First-principles data

According to r2SCAN meta-GGA, GaCuZr in F-43m has a unit cell dimension a of 5.956 Å, a density of 7.057 g/cc, an average nearest-neighbor distance ⟨d_NN⟩ of 2.579 Å and a separation of the closest pair of atoms of 2.579 Å. According to DFT (PBEsol), SrIrGaO6 in P312 has a bulk modulus of 98 GPa. According to PET-MAD-S 1.6+D3(BJ) (machine-learned potential), Y substituting for Sn in L12 Pd3Sn in Pm-3m (1 in 8) has a substitutional energy of -1.54 eV. At the HSE06+D3 level, Mg2VI6 in P-31m shows a net spin moment of 0.33 μB per atom.